monolayer In₂S₃ in the α-In₂Se₃ structure, biaxial strain ε = -4%, uniform polarization switching, fixed cell by DFT-PBEsol (remark: not checked against measurements; rough) -> barrier out of a deeper well on the path 148 meV per 5-atom cell